DFT results

Crystal & Symmetry & Theory & Heat of formation [eV per atom] \\
\hline
monoclinic Zn4AuPt & C2/m & r²SCAN & -0.32 \\
monoclinic IrRb5O6 & C2/m & r²SCAN & -1.28 \\
triclinic MoWMg2O6 & P1 & r²SCAN+U & -2.44 \\
Ba2AgGa3Al4 & P-4m2 & r²SCAN & -0.38 \\
tetragonal Bi2Pd2HfMg & I-42d & r²SCAN & -0.56 \\
tetragonal Tl4TeBr2 & I-42d & r²SCAN+rVV10 & -0.67 \\
orthorhombic PdTi4N2 & Cmcm & r²SCAN & -1.33 \\
orthorhombic CuGa2O10Se3 & Pmna & r²SCAN & -1.19 \\